crystal; space group; functional; calculated bandgap [eV]
AlB₃N₂P₂; Cm, no. 8; HSE06@PBE; 1.6